Computed values

Q: What does r²SCAN+rVV10 give for the reaction O-H* + O-Ti(OEt)3* → (O)2Ti(OEt)2* + EtOH (later ligand exchange; following O-H* + Ti(OEt)4 → O-Ti(OEt)3* + EtOH; the grafted Ti is bonded to one O of the surface) on amorphous SiO2 with a surface OH density of 4.1 nm⁻² (periodic cell with a 1.45 nm² cross section) (remark: one patch of a glass that a learned potential made)?
A: The highest occupied level of the slab (before the step, relative to vacuum) is -7.02 eV, the lowest unoccupied level of the slab (before the step, relative to vacuum) is -2.39 eV and the change in the cell's outward dipole (at the transition state, from the surface before the step) is 0.00 e Å.